DFT results

Formula  Space group  System  measured  Functional  Remark  Result
RhNi7  Fm-3m  -2.4% biaxial strain in the (001) plane, other dimensions held  -  hybrid DFT (HSE06)  -  net spin moment 0.89 μ_B/atom
Mn2CoAl2B2  Cmmm  -  -  DFT (PBEsol)  -  cell parameter a 2.857 Å; b lattice parameter 16.69 Å; lattice constant c 2.825 Å; calculated density 6.025 g/cm³; average nearest-neighbour interatomic distance 2.104 Å
tetragonal TaPd6Zn  P4/mmm, no. 123  at 6 GPa  -  DFT-LDA  doubtful  electronic DOS in a window of about ±0.2 eV centered on the Fermi energy 0.423 states/eV per atom
trigonal CoPtPd2Si5  P3m1, no. 156  uniaxially strained by +3% along [0001], zero transverse strain  -  r2SCAN+SOC  -  electronic DOS in a window of about ±0.2 eV centered on the Fermi energy 0.353 states/eV per atom; strain energy 8.294 meV per atom; uniaxial normal stress (compression negative) 5.604 GPa
tetragonal vanadium phosphide (VP)  I41md, no. 109  -  VP (NiAs type, P63/mmc): density = 4.7 g/cm³ (298 K)  DFT (r2SCAN)  -  calculated density 5.159 g/cm³; average nearest-neighbour interatomic distance 2.376 Å; cell parameter a 3.156 Å; lattice constant c 10.59 Å; average P-site bond length (6 nearest neighbors) 2.389 Å
monoclinic IrSn  P21/c, no. 14  -  -  DFT (r2SCAN)  -  average Sn-site bond length (8 nearest neighbors) 2.823 Å
tetragonal calcium molybdate (CaMoO4)  I41/a, no. 88  at 16 GPa  -  DFT-LDA  doubtful  harmonic average of the effective mass of holes over crystal directions 2.704 m0
A15 V3Sn  Pm-3n  -1.5% biaxial strain in the (111) plane  -  PBEsol+DMFT  -  max. long-lived d moment (PM state) 0.380 Bohr magnetons; maximum instantaneous local moment of a d shell 1.951 Bohr magnetons; mass enhancement m*/m 1.400
orthorhombic TaW3  Immm, no. 71  (100) biaxial strain, ε = +1.5%  -  WC  -  electronic DOS in a window of about ±0.2 eV centered on the Fermi energy 0.396 states/eV per atom; ⟨v_F⟩ 7.506 10⁵ m/s
monoclinic Bi3SbO2S4  Cm, no. 8  at 6 GPa  -  SevenNet-l3i5 (machine-learned potential)  -  volume per atom 20.0 Å³ per atom
orthorhombic B3P2As  Pmm2, no. 25  at 4 GPa  -  TASK  -  calculated E_g 1.32 eV
cubic HfPt3  Pm-3m, no. 221  at the lattice parameters of CrPt3  -  DFT (r2SCAN)  -  ν (Hill average) 0.308; longitudinal wave velocity of the polycrystalline aggregate 5.248 km s⁻¹; transverse acoustic velocity v_T in polycrystalline form 2.766 km s⁻¹; Debye temperature from elastic wave velocities 375.1 K